Simulation summary

Q: What does PET-OMAD-S (machine-learned potential) give for Y2AuAg (Fm-3m)?
A: The volume is 22.5 Å³/atom.